Crystal; Space group; Functional; Energy relative to the P3̄m1 phase [meV/atom]
ZnAs₂; Pa3̄; PET-OMat-S (machine-learned potential); 32.51